Simulation summary

formula & symmetry & functional & remark & highest Γ-point phonon frequency [1/cm] \\
\hline
NbP₃O₁₀ & No. 4 & r2SCAN & without LO-TO splitting & 1357 \\
BiCdO2I & Cmc21 & r²SCAN+rVV10 & without LO-TO splitting & 564 \\